Relaxed structures from a DFT study of Zn on Ga's site next to Zn on Ga's site in Ga2O3 (C2/m)

They can include metastable forms and reference structures, such as a clean host or a free molecule. Learned potentials proposed many of the starting structures, and made any amorphous part.

A periodic cell (Ga66O102Zn2, charge -2), relaxed in DD-r2SCAN (26.5% exact exchange):
170
Lattice="-3.3153 -4.5262 -11.2031 -1.3831 -12.0698 5.6015 -10.7797 6.0349 -5.6015" pbc="T T T"
Zn -13.405 1.506 -15.181
O -12.942 -4.524 -13.389
O -12.941 -1.515 -13.392
O -12.911 1.508 -13.324
Ga -10.071 -3.02 -12.844
Ga -10.106 0.006 -12.846
O -9.088 -4.528 -12.558
O -9.11 -1.498 -12.56
Ga -13.283 0.017 -12.26
Ga -13.285 -6.042 -12.238
Ga -13.287 -3.011 -12.244
O -11.401 -6.012 -11.562
O -11.406 -3.016 -11.558
O -5.413 -4.528 -11.487
O -11.408 -0.013 -11.534
O -13.439 -7.507 -10.833
O -7.399 -6.071 -10.846
O -13.451 -4.514 -10.847
O -7.398 -2.978 -10.845
O -13.454 -1.514 -10.842
Ga -11.616 -10.558 -10.165
Ga -11.586 -7.54 -10.167
Ga -5.509 -6.018 -10.163
Ga -11.572 -4.518 -10.171
Ga -5.509 -3.041 -10.165
Ga -11.583 -1.499 -10.161
Ga -11.597 1.519 -10.146
O -9.691 -7.538 -9.833
O -3.68 -6.102 -9.829
O -9.678 -4.516 -9.83
O -9.689 -1.5 -9.819
O -9.694 1.515 -9.822
Ga -8.719 -9.054 -9.555
Ga -8.7 -6.033 -9.55
Ga -8.694 -3.006 -9.543
Ga -8.703 0.009 -9.544
O -11.91 -12.077 -9.01
O -11.915 -9.042 -9.008
O -5.901 -7.561 -9.01
O -11.906 -6.02 -9.02
O -5.922 -4.529 -8.975
O -11.918 -3.012 -9.01
O -5.897 -1.496 -9.015
O -11.928 -0.002 -8.997
O -11.935 3.017 -8.994
O -8.279 -12.058 -7.799
O -8.272 -9.055 -7.791
O -8.266 -6.036 -7.784
O -8.261 -3.01 -7.777
O -8.255 0.005 -7.78
Ga -5.392 -10.561 -7.256
Ga -5.398 -7.543 -7.267
Ga -11.467 -6.029 -7.258
Ga -5.38 -4.53 -7.253
Ga -5.392 -1.515 -7.269
Ga -11.494 -9.046 -7.242
Ga -11.473 -3.015 -7.244
Ga -11.474 0.004 -7.238
Ga -11.455 3.039 -7.229
O -4.399 -12.057 -6.974
O -10.506 -10.555 -6.956
O -4.408 -9.049 -6.971
O -10.492 -7.542 -6.968
O -10.482 -4.52 -6.967
O -4.413 -3.017 -6.954
O -10.49 -1.507 -6.952
O -10.484 1.502 -6.955
O -10.416 4.466 -6.961
O -4.413 -6.045 -6.945
Ga -2.501 -3.029 -6.663
Ga -8.594 -13.575 -6.641
Ga -8.609 -10.559 -6.637
Ga -8.601 -7.545 -6.637
Ga -8.589 -4.525 -6.634
Ga -8.592 -1.502 -6.628
Ga -8.592 1.522 -6.627
O -6.738 -13.541 -5.983
O -6.725 -10.551 -5.971
O -6.725 -7.547 -5.968
O -12.803 -6.026 -5.999
O -6.717 -4.528 -5.956
O -6.713 -1.511 -5.962
O -6.707 1.485 -5.958
O -12.794 -9.039 -5.932
O -2.685 -1.523 -5.27
O -8.772 -12.047 -5.245
O -8.766 -9.05 -5.241
O -8.762 -6.034 -5.246
O -2.677 -4.536 -5.203
O -8.755 -3.015 -5.234
O -8.754 -0.01 -5.232
O -8.741 2.979 -5.219
Ga -6.887 -12.084 -4.575
Ga -6.887 -9.059 -4.575
Ga -6.891 -6.037 -4.568
Ga -6.878 -3.017 -4.565
Ga -6.87 -0.002 -4.566
Ga -6.885 3.013 -4.561
Ga -12.978 -7.533 -4.539
O -4.99 -9.054 -4.25
O -11.067 -4.517 -4.257
O -5.063 -15.028 -4.242
O -4.995 -12.063 -4.247
O -11.067 -7.545 -4.248
O -4.997 -6.042 -4.235
O -4.988 -3.019 -4.234
O -11.071 -1.512 -4.232
O -4.974 -0.007 -4.246
O -11.08 1.496 -4.228
Ga -4.025 -13.601 -3.974
Ga -4.005 -10.566 -3.965
Ga -4.006 -7.546 -3.958
Ga -3.985 -1.515 -3.961
Ga -10.106 3.032 -3.959
Ga -10.087 -9.047 -3.933
Ga -10.099 -6.032 -3.95
Ga -4.012 -4.533 -3.944
Ga -10.081 -3.019 -3.935
Ga -10.087 -0.001 -3.946
O -7.224 -10.566 -3.422
O -7.218 -7.552 -3.426
O -7.213 -4.526 -3.419
O -7.208 -1.506 -3.412
O -7.201 1.497 -3.404
O -3.545 -13.578 -2.209
O -3.551 -10.559 -2.206
O -9.582 -9.065 -2.188
O -3.561 -7.549 -2.192
O -9.557 -6.033 -2.227
O -3.574 -4.542 -2.182
O -9.578 -3.001 -2.192
O -3.565 -1.519 -2.194
O -3.569 1.515 -2.193
Ga -6.776 -10.571 -1.658
Ga -6.785 -7.556 -1.659
Ga -6.779 -4.528 -1.653
Ga -6.76 -1.508 -1.647
O -5.786 -12.077 -1.381
O -5.79 -9.062 -1.383
O -5.802 -6.045 -1.373
O -11.799 -4.46 -1.374
O -5.788 -3.023 -1.37
Ga -3.882 -12.081 -1.057
Ga -3.896 -9.062 -1.041
Ga -9.97 -7.521 -1.038
Ga -3.907 -6.044 -1.031
Ga -9.971 -4.544 -1.04
Ga -3.894 -3.022 -1.035
Ga -3.864 -0.003 -1.037
O -2.025 -9.047 -0.361
O -8.082 -7.583 -0.357
O -2.028 -6.048 -0.355
O -8.081 -4.491 -0.356
O -2.04 -3.054 -0.369
O -4.071 -10.549 0.331
O -10.067 -6.034 0.284
O -4.074 -7.546 0.356
O -4.078 -4.55 0.36
Ga -2.192 -7.551 1.042
Ga -2.194 -4.52 1.035
Ga -2.197 -10.579 1.058
O -6.369 -9.063 1.358
O -6.392 -6.034 1.356
Ga -5.373 -10.567 1.644
Ga -5.408 -7.542 1.642
O -2.568 -12.07 2.122
O -2.538 -9.047 2.19
O -2.537 -6.038 2.187
Zn -2.074 -12.068 3.978
Ga -2.058 -9.068 3.96

A periodic cell (Ga66O102Zn2), relaxed in r2SCAN:
170
Lattice="-3.3555 -4.5596 -11.2827 -1.3864 -12.1589 5.6413 -10.8701 6.0794 -5.6413" pbc="T T T"
Zn -13.418 1.445 -15.283
O -13.067 -4.567 -13.491
O -13.057 -1.52 -13.496
O -13.061 1.537 -13.446
Ga -10.201 -3.04 -12.947
Ga -10.222 0.019 -12.943
O -9.196 -4.553 -12.66
O -9.237 -1.505 -12.658
Ga -13.414 0.014 -12.352
Ga -13.404 -6.075 -12.334
Ga -13.413 -3.03 -12.34
O -11.506 -6.073 -11.663
O -5.502 -4.531 -11.581
O -11.53 -3.043 -11.639
O -11.536 0.005 -11.627
O -13.487 -7.57 -10.929
O -7.454 -6.091 -10.925
O -13.58 -4.561 -10.93
O -7.543 -2.997 -10.92
O -13.586 -1.522 -10.925
Ga -5.711 -3.062 -10.294
Ga -11.661 -10.647 -10.227
Ga -11.622 -7.585 -10.231
Ga -5.55 -6.07 -10.241
Ga -11.695 -4.554 -10.246
Ga -11.717 -1.506 -10.231
Ga -11.704 1.531 -10.219
O -9.741 -7.595 -9.9
O -3.698 -6.122 -9.924
O -9.792 -4.569 -9.898
O -9.817 -1.499 -9.893
O -9.793 1.531 -9.898
Ga -8.761 -9.123 -9.615
Ga -8.763 -6.07 -9.615
Ga -8.854 -3.027 -9.6
Ga -8.811 0.012 -9.612
O -12.038 -12.156 -9.08
O -12.005 -9.106 -9.085
O -5.95 -7.605 -9.079
O -12.033 -6.075 -9.087
O -5.872 -4.521 -9.066
O -12.045 -3.041 -9.074
O -5.795 -1.563 -9.106
O -12.061 0.006 -9.065
O -12.044 3.049 -9.067
O -8.301 -0.007 -7.85
O -8.333 -12.154 -7.846
O -8.313 -9.122 -7.839
O -8.303 -6.066 -7.842
O -8.321 -3.032 -7.847
Ga -5.535 -13.612 -7.259
Ga -5.448 -10.621 -7.303
Ga -11.573 -9.109 -7.302
Ga -5.454 -7.595 -7.316
Ga -11.558 -6.073 -7.318
Ga -5.428 -4.561 -7.294
Ga -11.579 -3.039 -7.3
Ga -5.432 -1.53 -7.301
Ga -11.57 0.001 -7.3
Ga -11.535 3.051 -7.294
O -4.466 -12.152 -6.997
O -10.591 -10.635 -7.013
O -4.454 -9.111 -7.018
O -10.566 -7.591 -7.028
O -4.46 -6.087 -7
O -10.576 -4.552 -7.006
O -4.435 -3.042 -7.048
O -10.581 -1.524 -7.012
O -10.564 1.506 -7.018
O -10.518 4.52 -7.003
Ga -8.739 -13.661 -6.698
Ga -8.683 -10.634 -6.681
Ga -8.664 -7.595 -6.69
Ga -8.663 -4.554 -6.685
Ga -2.53 -3.061 -6.683
Ga -8.671 -1.515 -6.684
Ga -8.659 1.526 -6.688
O -4.577 -15.107 -6.38
O -12.919 -6.09 -6.055
O -6.871 -13.645 -6.007
O -6.786 -10.642 -6
O -12.903 -9.099 -5.995
O -6.783 -7.598 -6
O -6.775 -4.553 -5.997
O -6.774 -1.529 -6.008
O -6.772 1.502 -5.997
O -8.858 -12.146 -5.267
O -8.837 -9.121 -5.281
O -8.833 -6.071 -5.285
O -2.709 -4.555 -5.258
O -8.834 -3.044 -5.275
O -2.71 -1.523 -5.32
O -8.83 -0.013 -5.285
O -8.82 3.021 -5.271
O -4.909 -15.107 -4.918
Ga -6.956 -12.154 -4.6
Ga -6.955 -9.116 -4.596
Ga -13.07 -7.594 -4.586
Ga -6.947 -6.079 -4.595
Ga -6.938 -3.043 -4.598
Ga -6.941 -0.005 -4.596
Ga -6.951 3.036 -4.594
O -5.024 -12.151 -4.298
O -5.044 -9.108 -4.271
O -11.154 -7.606 -4.287
O -5.041 -6.078 -4.255
O -5.029 -3.039 -4.278
O -11.161 -1.525 -4.26
O -5.031 -0.01 -4.273
O -11.169 1.507 -4.264
O -11.181 -4.566 -4.248
Ga -3.954 -13.612 -4.038
Ga -4.049 -10.618 -3.987
Ga -10.169 -9.119 -3.967
Ga -4.044 -7.593 -3.974
Ga -10.183 -6.083 -3.995
Ga -4.042 -4.561 -3.97
Ga -10.183 -3.052 -3.99
Ga -4.025 -1.524 -3.993
Ga -10.168 -0.001 -3.986
Ga -10.193 3.05 -3.994
O -7.286 -10.648 -3.439
O -7.304 -7.596 -3.438
O -7.287 -4.557 -3.431
O -7.304 -1.53 -3.438
O -7.293 1.508 -3.438
O -3.629 -13.718 -2.267
O -3.577 -10.647 -2.218
O -9.659 -9.127 -2.209
O -3.564 -7.615 -2.201
O -9.736 -6.041 -2.224
O -3.58 -4.57 -2.201
O -9.819 -3.084 -2.186
O -3.565 -1.517 -2.22
O -3.609 1.535 -2.203
Ga -6.833 -10.643 -1.662
Ga -6.823 -7.611 -1.669
Ga -6.748 -4.562 -1.68
Ga -6.81 -1.521 -1.672
O -5.836 -12.163 -1.39
O -5.83 -9.13 -1.387
O -5.81 -6.104 -1.377
O -5.799 -3.026 -1.388
Ga -3.93 -12.172 -1.068
Ga -3.896 -3.038 -1.051
Ga -3.941 -0.008 -1.067
Ga -3.928 -9.131 -1.043
Ga -10.05 -7.591 -1.047
Ga -3.907 -6.091 -1.042
Ga -9.898 -4.583 -0.998
O -8.142 -7.621 -0.366
O -2.032 -6.095 -0.352
O -8.067 -4.523 -0.367
O -2.037 -3.057 -0.373
O -2.036 -9.13 -0.341
O -4.103 -10.633 0.346
O -10.102 -6.054 0.287
O -4.078 -7.624 0.378
O -4.085 -4.579 0.356
Ga -2.214 -10.665 1.029
Ga -2.202 -4.556 1.045
Ga -2.195 -7.607 1.055
O -6.426 -9.124 1.373
O -6.406 -6.079 1.372
Ga -5.433 -10.644 1.658
Ga -5.434 -7.606 1.661
O -2.552 -12.146 2.145
O -2.504 -9.158 2.25
O -2.557 -6.09 2.208
Zn -2.188 -12.238 3.983

A periodic cell (Ga66O102Zn2, charge -1, net moment 1 μB), relaxed in r2SCAN:
170
Lattice="-3.3555 -4.5596 -11.2827 -1.3864 -12.1589 5.6413 -10.8701 6.0794 -5.6413" pbc="T T T"
Ga -13.513 1.518 -15.262
O -13.061 -4.562 -13.503
O -13.07 -1.526 -13.49
O -13.07 1.513 -13.486
Ga -10.187 -3.036 -12.946
Ga -10.163 0.017 -12.942
O -9.192 -4.555 -12.658
O -9.184 -1.527 -12.663
Ga -13.41 -6.086 -12.346
Ga -13.409 -3.049 -12.331
Ga -13.405 -0.002 -12.326
O -11.527 -6.083 -11.675
O -5.394 -4.569 -11.633
O -11.522 -3.042 -11.645
O -11.521 -0.008 -11.646
O -13.603 -7.601 -10.968
O -7.455 -6.082 -10.911
O -13.586 -4.55 -10.947
O -7.441 -3.044 -10.92
O -13.58 -1.525 -10.928
Ga -11.697 -10.623 -10.227
Ga -11.716 -7.597 -10.235
Ga -5.559 -6.08 -10.23
Ga -11.694 -4.57 -10.228
Ga -5.548 -3.042 -10.232
Ga -11.687 -1.517 -10.24
Ga -11.696 1.541 -10.248
O -3.645 -6.08 -9.915
O -9.772 -4.556 -9.911
O -9.774 -1.521 -9.91
O -9.779 1.517 -9.897
O -9.794 -7.601 -9.846
Ga -8.793 -9.122 -9.604
Ga -8.794 -6.078 -9.606
Ga -8.78 -3.039 -9.616
Ga -8.782 -0.001 -9.628
O -12.085 -9.113 -9.151
O -12.083 -6.081 -9.151
O -12.05 -12.155 -9.075
O -5.904 -7.603 -9.076
O -5.905 -4.562 -9.075
O -12.043 -3.033 -9.082
O -5.89 -1.524 -9.074
O -12.04 0.009 -9.085
O -12.046 3.048 -9.055
O -8.271 -3.022 -7.856
O -8.31 0.008 -7.853
O -8.27 -12.176 -7.85
O -8.286 -9.116 -7.841
O -8.288 -6.086 -7.843
Ga -5.451 -10.647 -7.31
Zn -11.632 -9.14 -7.316
Ga -5.422 -7.605 -7.309
Zn -11.631 -6.058 -7.316
Ga -5.444 -4.562 -7.3
Ga -11.55 -3.053 -7.306
Ga -5.431 -1.521 -7.299
Ga -11.573 0 -7.314
Ga -11.574 3.037 -7.295
O -4.454 -12.163 -7.036
O -10.525 -10.687 -6.997
O -4.45 -9.131 -7.025
O -4.449 -6.081 -7.018
O -10.526 -4.51 -7.004
O -4.453 -3.046 -7.007
O -10.571 -1.508 -7.029
O -10.58 1.519 -7.01
O -10.573 4.553 -7.031
O -10.518 -7.6 -6.894
Ga -8.662 -13.681 -6.685
Ga -8.675 -10.65 -6.691
Ga -8.587 -7.601 -6.67
Ga -8.676 -4.55 -6.7
Ga -2.538 -3.043 -6.678
Ga -8.663 -1.515 -6.697
Ga -8.669 1.526 -6.699
O -6.768 -13.692 -5.998
O -6.775 -10.648 -5.997
O -6.743 -7.603 -5.99
O -6.779 -4.556 -5.999
O -6.772 -1.507 -6
O -6.783 1.532 -6.003
O -12.98 -9.124 -5.932
O -12.981 -6.08 -5.933
O -8.814 -12.181 -5.269
O -8.798 -9.125 -5.27
O -8.801 -6.079 -5.275
O -2.732 -4.589 -5.276
O -8.822 -3.018 -5.281
O -2.765 -1.521 -5.272
O -8.834 0.007 -5.289
O -8.837 3.039 -5.29
Ga -6.932 -12.166 -4.593
Ga -6.929 -9.13 -4.579
Ga -13.117 -7.603 -4.62
Ga -6.937 -6.072 -4.582
Ga -6.951 -3.033 -4.6
Ga -6.952 0.009 -4.597
Ga -6.952 3.052 -4.589
O -11.137 -7.604 -4.402
O -5.026 -15.204 -4.267
O -5.023 -12.163 -4.271
O -5.024 -9.126 -4.264
O -5.036 -6.083 -4.257
O -11.169 -4.564 -4.27
O -11.166 -1.518 -4.284
O -5.051 0.014 -4.251
O -11.166 1.521 -4.272
O -5.05 -3.043 -4.246
Ga -4.025 -13.684 -3.98
Ga -4.025 -10.647 -3.979
Ga -10.163 -9.129 -4.006
Ga -4.038 -7.602 -3.978
Ga -10.168 -6.075 -4.013
Ga -4.048 -4.559 -3.971
Ga -10.179 -3.042 -4.002
Ga -4.07 -1.514 -3.963
Ga -10.174 -0.001 -3.99
Ga -10.17 3.038 -3.981
O -7.285 -10.646 -3.428
O -7.283 -7.601 -3.431
O -7.294 -4.553 -3.436
O -7.291 -1.513 -3.44
O -7.308 1.527 -3.437
O -3.599 -13.682 -2.2
O -3.587 -10.637 -2.202
O -9.717 -9.11 -2.225
O -3.58 -7.595 -2.204
O -9.721 -6.092 -2.235
O -3.583 -4.555 -2.196
O -9.712 -3.043 -2.232
O -3.592 -1.519 -2.193
O -3.57 1.516 -2.2
Ga -6.822 -10.636 -1.655
Ga -6.828 -7.594 -1.656
Ga -6.828 -4.553 -1.666
Ga -6.829 -1.515 -1.669
O -5.837 -12.154 -1.365
O -5.837 -9.112 -1.371
O -5.835 -6.073 -1.375
O -11.968 -4.567 -1.38
O -5.841 -3.035 -1.35
Ga -10.054 -7.595 -1.053
Ga -10.056 -4.561 -1.069
Ga -3.923 -12.161 -1.037
Ga -3.923 -9.12 -1.045
Ga -3.929 -6.079 -1.042
Ga -3.932 -3.038 -1.035
Ga -3.93 0.002 -1.037
O -2.038 -9.112 -0.369
O -8.169 -7.596 -0.362
O -2.04 -6.073 -0.365
O -8.175 -4.563 -0.396
O -2.041 -3.039 -0.351
O -10.232 -6.094 0.333
O -4.119 -10.608 0.366
O -4.095 -7.592 0.359
O -4.1 -4.555 0.368
Ga -2.215 -10.668 1.035
Ga -2.205 -7.613 1.036
Ga -2.207 -4.564 1.046
O -6.431 -9.109 1.385
O -6.419 -6.082 1.374
Ga -5.437 -10.629 1.672
Ga -5.424 -7.597 1.672
O -2.561 -12.177 2.227
O -2.548 -9.133 2.194
O -2.553 -6.086 2.197
Ga -2.089 -12.166 3.987
Ga -2.088 -9.127 3.968

A periodic cell (Ga66O102Zn2, charge -2), relaxed in r2SCAN:
170
Lattice="-3.3555 -4.5596 -11.2827 -1.3864 -12.1589 5.6413 -10.8701 6.0794 -5.6413" pbc="T T T"
Ga -13.546 -1.504 -15.268
Zn -13.527 1.517 -15.285
O -13.05 -4.557 -13.485
O -13.049 -1.525 -13.488
O -13.021 1.519 -13.423
Ga -10.165 -3.042 -12.938
Ga -10.2 0.006 -12.94
O -9.197 -1.51 -12.652
O -9.174 -4.561 -12.65
Ga -13.403 -6.086 -12.326
Ga -13.406 -3.032 -12.333
Ga -13.401 0.018 -12.349
O -11.504 -6.057 -11.642
O -5.464 -4.561 -11.57
O -11.508 -3.038 -11.638
O -11.51 -0.012 -11.614
O -13.558 -7.565 -10.912
O -7.469 -6.114 -10.926
O -13.569 -4.547 -10.927
O -7.468 -3.002 -10.925
O -13.572 -1.524 -10.922
Ga -11.719 -10.636 -10.238
Ga -11.689 -7.595 -10.238
Ga -5.562 -6.063 -10.235
Ga -11.675 -4.551 -10.242
Ga -5.562 -3.062 -10.237
Ga -11.685 -1.51 -10.232
Ga -11.699 1.531 -10.216
O -9.779 -7.594 -9.901
O -3.718 -6.142 -9.897
O -9.765 -4.55 -9.898
O -9.777 -1.512 -9.887
O -9.781 1.526 -9.89
Ga -8.799 -9.121 -9.621
Ga -8.779 -6.078 -9.616
Ga -8.773 -3.028 -9.61
Ga -8.782 0.009 -9.61
O -12.024 -12.166 -9.074
O -12.028 -9.109 -9.073
O -5.967 -7.616 -9.075
O -12.019 -6.064 -9.085
O -12.031 -3.034 -9.075
O -5.962 -1.507 -9.08
O -12.04 -0.002 -9.061
O -12.047 3.04 -9.058
O -5.987 -4.562 -9.042
O -8.343 -12.147 -7.854
O -8.336 -9.122 -7.846
O -8.331 -6.08 -7.839
O -8.326 -3.032 -7.832
O -8.32 0.004 -7.835
Ga -5.443 -10.639 -7.31
Ga -11.592 -9.114 -7.296
Ga -5.449 -7.598 -7.322
Ga -11.566 -6.074 -7.312
Ga -5.432 -4.563 -7.309
Ga -11.572 -3.038 -7.298
Ga -5.444 -1.526 -7.324
Ga -11.572 0.004 -7.291
Ga -11.551 3.063 -7.282
O -4.442 -12.147 -7.026
O -10.595 -10.633 -7.008
O -4.451 -9.116 -7.022
O -10.582 -7.598 -7.02
O -4.456 -6.089 -6.997
O -10.572 -4.553 -7.019
O -4.456 -3.039 -7.006
O -10.58 -1.519 -7.004
O -10.575 1.513 -7.007
O -10.509 4.504 -7.012
Ga -8.668 -13.675 -6.69
Ga -8.684 -10.637 -6.685
Ga -8.677 -7.6 -6.685
Ga -8.664 -4.558 -6.682
Ga -2.53 -3.052 -6.712
Ga -8.668 -1.514 -6.676
Ga -8.668 1.533 -6.676
O -6.796 -13.643 -6.023
O -6.784 -10.63 -6.011
O -12.9 -9.106 -5.972
O -6.784 -7.603 -6.008
O -12.908 -6.071 -6.039
O -6.776 -4.562 -5.997
O -6.772 -1.522 -6.002
O -6.767 1.497 -5.997
O -8.847 -12.137 -5.285
O -8.841 -9.117 -5.28
O -8.837 -6.078 -5.285
O -8.83 -3.037 -5.274
O -2.713 -1.534 -5.31
O -8.829 -0.01 -5.271
O -8.817 3.003 -5.259
O -2.705 -4.568 -5.243
Ga -6.945 -12.172 -4.606
Ga -6.946 -9.126 -4.606
Ga -13.084 -7.587 -4.57
Ga -6.949 -6.081 -4.6
Ga -6.936 -3.04 -4.597
Ga -6.929 -0.002 -4.597
Ga -6.945 3.035 -4.592
O -5.104 -15.144 -4.27
O -5.039 -12.152 -4.275
O -5.034 -9.121 -4.278
O -11.157 -7.6 -4.276
O -5.041 -6.086 -4.263
O -11.157 -4.551 -4.285
O -5.031 -3.041 -4.262
O -11.162 -1.524 -4.26
O -5.018 -0.007 -4.274
O -11.171 1.507 -4.256
Ga -4.062 -13.703 -4
Ga -4.042 -10.644 -3.991
Ga -10.17 -9.113 -3.958
Ga -4.042 -7.602 -3.984
Ga -10.182 -6.076 -3.973
Ga -4.048 -4.566 -3.97
Ga -10.164 -3.041 -3.96
Ga -4.021 -1.526 -3.986
Ga -10.171 -0.001 -3.972
O -7.293 -10.644 -3.447
O -7.288 -7.607 -3.45
O -7.283 -4.559 -3.443
O -7.277 -1.518 -3.436
O -7.27 1.508 -3.428
O -3.566 -13.68 -2.224
O -3.573 -10.638 -2.221
O -9.651 -9.132 -2.202
O -3.583 -7.605 -2.207
O -9.627 -6.077 -2.24
O -3.594 -4.576 -2.197
O -9.647 -3.024 -2.207
O -3.585 -1.53 -2.209
O -3.589 1.526 -2.208
Ga -6.831 -10.649 -1.672
Ga -6.84 -7.611 -1.672
Ga -6.834 -4.561 -1.666
Ga -6.814 -1.519 -1.661
O -5.832 -12.166 -1.392
O -5.837 -9.128 -1.395
O -5.848 -6.09 -1.384
O -11.895 -4.498 -1.385
O -5.834 -3.046 -1.381
Ga -3.914 -12.171 -1.066
Ga -3.928 -9.13 -1.05
Ga -10.051 -7.577 -1.045
Ga -3.939 -6.089 -1.04
Ga -10.051 -4.577 -1.047
Ga -3.925 -3.044 -1.044
Ga -3.894 -0.003 -1.044
O -2.041 -9.115 -0.36
O -8.145 -7.637 -0.357
O -2.044 -6.092 -0.355
O -8.144 -4.526 -0.356
O -2.055 -3.075 -0.37
O -4.103 -10.628 0.332
O -10.15 -6.078 0.288
O -4.105 -7.602 0.356
O -4.109 -4.583 0.36
Ga -2.21 -4.554 1.044
Ga -2.212 -10.658 1.067
Ga -2.208 -7.607 1.051
O -6.417 -9.13 1.37
O -6.44 -6.078 1.368
Ga -5.413 -10.645 1.658
Ga -5.448 -7.598 1.656
O -2.593 -12.159 2.141
O -2.564 -9.115 2.206
O -2.563 -6.083 2.203
Zn -2.086 -12.157 4.003
Ga -2.067 -9.136 3.986
